Task: estimate the transition-state theory on PBEsol result for a single Ta adatom at a type-A step edge (square microfacet) of Ru(0001) (remark: the same calculation in r2SCAN+rVV10 missed its lab check on barriers; the prefactor is assumed, and may be tenfold off).
Answer: rate per path of descending the step by exchange (25 °C) 2.7e+06 s⁻¹, rate per path of descending the step by exchange (100 °C) 4.2e+07 s⁻¹, rate per path of descending the step by exchange (250 °C) 9.3e+08 s⁻¹ and rate per path of descending the step by exchange (400 °C) 5.2e+09 s⁻¹

Q: What does transition-state theory on PBEsol with r2SCAN+rVV10's prefactor give for a single Cu adatom at a B-type step on Cu(111) with Ag in every other edge site (remark: the same calculation in r2SCAN+rVV10 missed its lab check on barriers; the adatom is metastable, as it's lower once it enters or rearranges the surface; the added element's arrangement is assumed; the prefactor is assumed, and may be tenfold off; only a scale, as the barrier is under 3 kT)?
A: The rate per path of descending the step by exchange (250 °C) is 2.1e+11 s⁻¹ and the rate per path of descending the step by exchange (400 °C) is 3.5e+11 s⁻¹.

Q: What does transition-state theory on RPBE with r2SCAN+rVV10's prefactor give for a single Ir adatom at a B step (with a triangular microfacet), with Ge in every second site of its edge, of Ir(111) (remark: the same calculation in r2SCAN+rVV10 missed its lab check on barriers; the adatom is metastable, as it's lower once it enters or rearranges the surface; the added element's arrangement is assumed; the prefactor is assumed, and may be tenfold off; only a scale, as the barrier is under 3 kT)?
A: The rate per path of descending the step by exchange (250 °C) is 1.3e+11 s⁻¹ and the rate per path of descending the step by exchange (400 °C) is 2.5e+11 s⁻¹.

Q: What does transition-state theory on PBEsol give for a single Rh adatom at a B-type step on Rh(111) with W in every other edge site (remark: the same calculation in r2SCAN+rVV10 missed its lab check on barriers; the added element's arrangement is assumed; the prefactor is assumed, and may be tenfold off)?
A: The rate per path of descending the step by exchange (25 °C) is 6000 s⁻¹, the rate per path of descending the step by exchange (100 °C) is 320000 s⁻¹, the rate per path of descending the step by exchange (250 °C) is 3e+07 s⁻¹ and the rate per path of descending the step by exchange (400 °C) is 3.8e+08 s⁻¹.